Computed values

r²SCAN+rVV10 with HSE06 band edges predicts that Ta on Cd's site in wurtzite CdSe [P63mc] (in the growth that favours it most, with chemical potentials relative to the elements of -0.11 eV for Ta and -0.07 eV for Cd) (remark: an unsure finite-size correction; not checked against measurements) has a formation energy in the +3 charge state with the Fermi level at the valence band maximum of -0.92 eV.

r²SCAN+rVV10 with HSE06 band edges predicts that interstitial O in cristobalite-like GeSe2 [I-42d] (in the growth that favours it most, with chemical potentials relative to the elements of -2.4 eV for O) (remark: a lower state may be missing; not checked against measurements) has a formation energy in the +2 charge state with the Fermi level at the valence band maximum of 0.90 eV, a formation energy in the +1 charge state with the Fermi level at the valence band maximum of 1.33 eV, a formation energy in the -1 charge state with the Fermi level at the valence band maximum of 3.83 eV and a formation energy in the -2 charge state with the Fermi level at the valence band maximum of 5.45 eV.

r²SCAN with HSE06 band edges gives the Al$_\text{Ga}$ defect in indium gallium zinc oxide (ZnInGaO$_4$) [R3m] (under the most favourable growth conditions for the dopant, Δμ_Al = -6.85 eV and Δμ_Ga = -3.76 eV relative to the elemental phases) (remark: not checked against measurements) a formation energy in the 0 charge state with the Fermi level at the valence band maximum of 0.20 eV and an E$_{form}$ (E$_F$ at midgap) of 0.20 eV.

r²SCAN with HSE06 band edges predicts that the Ru$_\text{i}$ defect in t-zirconia (optimal growth conditions for doping, Ru at 0 eV on a chemical-potential scale where the pure element is 0) (remark: a lower state may be missing; not checked against measurements) has a formation energy in the +3 charge state with the Fermi level at the valence band maximum of -4.70 eV, a formation energy in the +2 charge state with the Fermi level at the valence band maximum of -2.44 eV, a formation energy in the +1 charge state with the Fermi level at the valence band maximum of 1.83 eV, a formation energy in the 0 charge state with the Fermi level at the valence band maximum of 6.05 eV and an E$_{form}$ (E$_F$ at midgap) of 3.27 eV.

r²SCAN with HSE06 band edges predicts that the Mo$_\text{Mg}$ defect in rutile magnesium fluoride (under the most favourable growth conditions for the dopant, Δμ_Mo = 0 eV and Δμ_Mg = -4.57 eV relative to the elemental phases) (remark: an unsure finite-size correction; not checked against measurements) has a formation energy in the +4 charge state with the Fermi level at the valence band maximum of -7.30 eV, a formation energy in the +3 charge state with the Fermi level at the valence band maximum of -7.92 eV and a formation energy in the +2 charge state with the Fermi level at the valence band maximum of -7.23 eV.

r²SCAN with HSE06 band edges predicts that the Hf$_\text{Ti}$ defect in tetragonal barium titanate [P4mm] (under the most favourable growth conditions for the dopant, Δμ_Hf = -1.51 eV and Δμ_Ti = -0.29 eV relative to the elemental phases) (remark: the perfect host is probably unstable at 0 K; not checked against measurements) has a formation energy in the 0 charge state with the Fermi level at the valence band maximum of 0.18 eV and an E$_{form}$ (E$_F$ at midgap) of 0.18 eV.

r²SCAN with HSE06 band edges gives the Na$_\text{In}$ defect in indium nitride (InN) (growth conditions Δμ_Na = -0.84 eV and Δμ_In = 0 eV, measured from the elemental solids or gases) (remark: an unsure finite-size correction; not checked against measurements) a formation energy in the -2 charge state with the Fermi level at the valence band maximum of 6.40 eV.

r²SCAN with HSE06 band edges predicts that the Si$_\text{O}$ defect in monoclinic hafnium oxide [P2$_1$/c] (site symmetry label 4e, neighbours 3 Hf and 1 O, mean separation 2.19 Å, best-case growth environment, elemental-referenced chemical potentials of 0 eV (Si) and -4.85 eV (O)) (remark: not checked against measurements) has a formation energy in the +3 charge state with the Fermi level at the valence band maximum of -5.62 eV, a formation energy in the +2 charge state with the Fermi level at the valence band maximum of -2.83 eV, a formation energy in the +1 charge state with the Fermi level at the valence band maximum of 1.52 eV, a formation energy in the 0 charge state with the Fermi level at the valence band maximum of 5.56 eV, a formation energy in the -1 charge state with the Fermi level at the valence band maximum of 10.22 eV and a formation energy in the -2 charge state with the Fermi level at the valence band maximum of 14.87 eV.

r²SCAN with HSE06 band edges predicts that La on C's site in C [Fd-3m] (in the growth that favours it most, with chemical potentials relative to the elements of -1.17 eV for La and 0.12 eV for C) (remark: not converged with the cell's size; not checked against measurements) has a formation energy in the +1 charge state with the Fermi level at the valence band maximum of 19.73 eV, a formation energy in the 0 charge state with the Fermi level at the valence band maximum of 21.98 eV, a formation energy in the -1 charge state with the Fermi level at the valence band maximum of 24.89 eV and an E$_{form}$ (E$_F$ at midgap) of 21.98 eV.

r²SCAN with HSE06 band edges gives the W$_\text{Al}$ defect in yttrium aluminum garnet (YAG) (Wyckoff 16a site with 6 O neighbours, mean distance 1.92 Å, under the most favourable growth conditions, Δμ_W = 0 eV and Δμ_Al = -3.39 eV relative to the elemental phases) (remark: an unsure finite-size correction; not checked against measurements) a formation energy in the +3 charge state with the Fermi level at the valence band maximum of -8.02 eV.

r²SCAN+rVV10 with HSE06 band edges predicts that the Sn$_\text{S}$ defect in rhombohedral molybdenum disulfide (Wyckoff 3a site with 3 Mo neighbours, mean distance 2.40 Å, under the most favourable growth conditions, Δμ_Sn = 0 eV and Δμ_S = -1.49 eV relative to the elemental phases) (remark: not converged with the cell's size; the defect may not keep this charge in a larger cell; not checked against measurements) has a formation energy in the +2 charge state with the Fermi level at the valence band maximum of 1.85 eV.

r²SCAN with HSE06 band edges gives the Zr$_\text{Ti}$ defect in anatase titanium dioxide (under the most favourable growth conditions for the dopant, Δμ_Zr = -3.26 eV and Δμ_Ti = -2.02 eV relative to the elemental phases) (remark: not checked against measurements) a formation energy in the 0 charge state with the Fermi level at the valence band maximum of 0.52 eV and an E$_{form}$ (E$_F$ at midgap) of 0.52 eV.

r²SCAN with HSE06 band edges gives the Pt$_\text{C}$ defect in zinc-blende silicon carbide (under the most favourable growth conditions for the dopant, Δμ_Pt = -0.93 eV and Δμ_C = -0.14 eV relative to the elemental phases) (remark: not converged with the cell's size; the defect may not keep this charge in a larger cell; not checked against measurements) a formation energy in the -1 charge state with the Fermi level at the valence band maximum of 8.56 eV.

r²SCAN with HSE06 band edges + a polaron self-interaction correction predicts that interstitial F in Cu2O [Pn-3m] (in the growth that favours it most, with chemical potentials relative to the elements of -2.8 eV for F) (remark: a lower state may be missing; not checked against measurements) has a formation energy in the 0 charge state with the Fermi level at the valence band maximum of 1.28 eV.

r²SCAN with HSE06 band edges predicts that Ni on Al's site in zinc-blende AlAs [F-43m] (in the growth that favours it most, with chemical potentials relative to the elements of -0.36 eV for Ni and -1.02 eV for Al) (remark: not checked against measurements) has a formation energy in the +1 charge state with the Fermi level at the valence band maximum of 1.70 eV, a formation energy in the 0 charge state with the Fermi level at the valence band maximum of 1.69 eV, a formation energy in the -1 charge state with the Fermi level at the valence band maximum of 2.56 eV, a formation energy in the -2 charge state with the Fermi level at the valence band maximum of 4.59 eV and an E$_{form}$ (E$_F$ at midgap) of 1.51 eV.

r²SCAN with HSE06 band edges gives the Ag$_\text{i}$ defect in cubic yttrium oxide (optimal growth conditions for doping, Ag at 0 eV on a chemical-potential scale where the pure element is 0) (remark: a lower state may be missing; not checked against measurements) a formation energy in the +2 charge state with the Fermi level at the valence band maximum of -0.40 eV, a formation energy in the +1 charge state with the Fermi level at the valence band maximum of 0.64 eV and an E$_{form}$ (E$_F$ at midgap) of 3.46 eV.

r²SCAN with HSE06 band edges gives the La$_\text{Ta}$ defect in ferroelectric lithium tantalate (under the most favourable growth conditions for the dopant, Δμ_La = -8.2 eV and Δμ_Ta = -8.51 eV relative to the elemental phases) (remark: not converged with the cell's size; an unsure finite-size correction; not checked against measurements) a formation energy in the +4 charge state with the Fermi level at the valence band maximum of 0.23 eV.

r²SCAN with HSE06 band edges predicts that the H$_\text{i}$ defect in germanium (Ge) (optimal growth conditions for doping, H at -0.71 eV on a chemical-potential scale where the pure element is 0) (remark: an unsure finite-size correction; not checked against measurements) has a formation energy in the +1 charge state with the Fermi level at the valence band maximum of 1.84 eV, a formation energy in the 0 charge state with the Fermi level at the valence band maximum of 2.44 eV, a formation energy in the -1 charge state with the Fermi level at the valence band maximum of 2.68 eV and an E$_{form}$ (E$_F$ at midgap) of 2.22 eV.

HSE06 hybrid DFT predicts that the Au$_\text{i}$ defect in alpha-silicon nitride (using elemental reference phases for the atomic chemical potentials) (remark: a lower state may be missing; an unsure finite-size correction; not checked against measurements) has a formation energy in the -5 charge state with the Fermi level at the valence band maximum of 32.01 eV.

r²SCAN with HSE06 band edges predicts that the As$_\text{Ge}$ defect in alpha-quartz germanium dioxide [P3$_1$21] (under the most favourable growth conditions for the dopant, Δμ_As = -1.32 eV and Δμ_Ge = -2.83 eV relative to the elemental phases) (remark: not checked against measurements) has a formation energy in the +1 charge state with the Fermi level at the valence band maximum of -2.94 eV, a formation energy in the 0 charge state with the Fermi level at the valence band maximum of 1.55 eV, a formation energy in the -1 charge state with the Fermi level at the valence band maximum of 5.41 eV and an E$_{form}$ (E$_F$ at midgap) of -0.20 eV.

r²SCAN with HSE06 band edges gives interstitial Mo in CuAu-ordered GaAlAs2 [P-4m2] (an ordered alloy, in the growth that favours it most, with chemical potentials relative to the elements of -0.13 eV for Mo) (remark: a lower state may be missing; an unsure finite-size correction; not checked against measurements) a formation energy in the +3 charge state with the Fermi level at the valence band maximum of 2.23 eV.

r²SCAN with HSE06 band edges gives Sn on Si's site in Si2ON2 [Cmc21] (in the growth that favours it most, with chemical potentials relative to the elements of 0 eV for Sn and -1.69 eV for Si) (remark: not converged with the cell's size; an unsure finite-size correction; not checked against measurements) a formation energy in the -3 charge state with the Fermi level at the valence band maximum of 19.18 eV and a formation energy in the -4 charge state with the Fermi level at the valence band maximum of 25.87 eV.

HSE06 hybrid DFT gives the Ca$_\text{Ga}$ defect in gallium arsenide (GaAs) (using elemental reference phases for the atomic chemical potentials) (remark: not checked against measurements) a formation energy in the +1 charge state with the Fermi level at the valence band maximum of 1.11 eV.

r²SCAN+rVV10 with HSE06 band edges predicts that the Cr$_\text{i}$ defect in trigonal tellurium (optimal growth conditions for doping, Cr at -1.16 eV on a chemical-potential scale where the pure element is 0) (remark: an unsure finite-size correction; a lower state may be missing; the defect may not keep this charge in a larger cell; not checked against measurements) has a formation energy in the +3 charge state with the Fermi level at the valence band maximum of 1.68 eV.